Q: What does r²SCAN shifted to the HSE06 gap give for rhombohedral PbCd(SeO4)2 (R-3)?
A: The onset of direct absorption at 1 per μm is 5.42 eV, the calculated onset above band gap is 0.35 eV, the onset of direct absorption at 10 per μm is 5.95 eV, the direct absorption at 589 nm is 0.00 per μm and the efficiency of an ideal solar cell 0.5 μm thick by direct absorption is 0.0 %.

Task: estimate the r²SCAN+rVV10 result for monoclinic CoMnSe4 (P2/m).
Answer: mean Bader basin volume (Co) 10.2 Å³, mean Bader basin volume (Mn) 10.1 Å³ and mean Bader basin volume (Se) 23.8 Å³

Task: estimate the r²SCAN result for monoclinic Ca3Au2Zn4 (C2/m).
Answer: colour CIELAB (L*) 84, colour CIELAB (a*) 3, colour CIELAB (b*) 2 and colour CIELAB (C*) 4

Task: estimate the r²SCAN result for NbPdSi (P21/m).
Answer: permittivity at 633 nm (ε1) 7.0 and permittivity at 633 nm (ε2) 24

Q: What does r²SCAN give for tetragonal Dy2O2Te (I4/mmm)?
A: The distance to the next valence band is 1.45 eV.

Task: estimate the r²SCAN result for rhombohedral Rh3In4 (R-3m).
Answer: states at the Fermi level 0.47 per eV per atom

Q: What does r²SCAN+rVV10 give for hexagonal RbCmS2 (P63/mmc)?
A: The calculated least direct gap is 2.47 eV.

Task: estimate the r²SCAN result for tetragonal Zr6RuIr (I4/mmm).
Answer: states at Fermi level with spin-orbit coupling 0.80 per eV per atom and cohesive energy with spin-orbit coupling 6.14 eV/atom

Q: What does HSE give for triclinic KCu2VBr8 (P-1)?
A: The calculated band gap is 0.56 eV.

Task: estimate the HSE result for tetragonal SrCaLaBiO6 (P-4n2).
Answer: calculated least direct gap 4.07 eV, calculated band gap with spin-orbit coupling 4.10 eV and calculated least direct gap with spin-orbit coupling 4.10 eV

Task: estimate the r²SCAN result for orthorhombic FeRh4Pt5 (Pmmm).
Answer: site moments (Fe) 3.41 μB

Task: estimate the r²SCAN+rVV10 result for monoclinic Ba6Pt2PI3 (C2/m).
Answer: energy of formation -1.41 eV per atom